Calculated properties

[HSEsol] vanadium dioxide (100) surface (Cmcm), d_slab = 8.4 Å: magnetization M = 0.33 μB per atom
[rMS-RPBEl] V2CrB6 (P6/mmm): magnetization M = 0.12 μB per atom
[DFT (PBEsol)] LaIrCoO6 (P312), (11-20) surface, 5.0 Å film: magnetization M = 0.33 μB per atom
[PBEsol+SOC] Ta2CrS6 (C2/m), nanosheet, 1-layer slab: magnetization M = 0.28 μB per atom
[r2SCAN+D3(BJ)] CuV2F12 (P-1), nanosheet, 1-layer slab: magnetization M = 0.07 μB per atom
[revTPSS] MnSn4Te2Se3 (Cm): magnetization M = 0.50 μB per atom
[DFT (PBEsol)] MgY2Se3, (001) slab, roughly 9 angstroms thick, using the ordered phase's crystallographic axes, outermost yttrium atoms replaced by dysprosium: magnetization M = 1.46 μB per atom
[DFT (r2SCAN)] Zn2VO4 (100) surface (C2/m), d_slab = 15.2 Å: magnetization M = 0.14 μB per atom
[DFT-LDA] RbIrPoO6 (P312): magnetization M = 0.22 μB per atom
[HSEsol] CrPd3Au (001) surface (C2/c), d_slab = 9.0 Å (remark: not the ground state): magnetization M = 0.82 μB per atom
[DFT (r2SCAN)] EuCuOSe (100) surface (P4/nmm), d_slab = 5.9 Å: magnetization M = 1.56 μB per atom
[DFT (PBEsol)] Ir3Co4 (001) surface (I4/mmm), d_slab = 12.2 Å: magnetization M = 0.93 μB per atom
[DFT-LDA] NpCu2Ge2 (I4/mmm): magnetization M = 0.77 μB per atom
[DFT (PBEsol)] chromium monogermanide (10-10) surface (P6/mmm), d_slab = 5.7 Å (remark: doubtful): magnetization M = 0.39 μB per atom
[DFT (r2SCAN)] ThFe2Si2 (I4/mmm), (100) surface, 6.0 Å film: magnetization M = 0.73 μB per atom
[DFT (PBEsol)] Fe11CoB4 (Pm): magnetization M = 1.31 μB per atom
[r2SCAN+rVV10] FePd3Cu (Cmcm): magnetization M = 0.83 μB per atom
[vdW-DF2] Co4Ni3 (Immm), (100) surface, 6.1 Å film: magnetization M = 1.26 μB per atom
[DFT (PBEsol)] MnFe6Al5 (Cmmm): magnetization M = 0.37 μB per atom
[PBEsol+SOC] TiNb2V (110) surface (F-43m), d_slab = 4.5 Å: magnetization M = 0.47 μB per atom
[DFT-LDA] U2SbAsSe2 (010) surface (P2_1/m), d_slab = 8.0 Å: magnetization M = 0.73 μB per atom
[HSE12s] BaMnP2Se8 (11-20) surface (P-3), d_slab = 9.1 Å: magnetization M = 0.25 μB per atom
[DFT (PBEsol)] MnCo5Zn2 (I4/mmm), (100) surface, 6.0 Å film: magnetization M = 1.25 μB per atom
[DFT (PBEsol)] Fe8Al2Si (001) surface (C2/m), d_slab = 15.8 Å: magnetization M = 1.22 μB per atom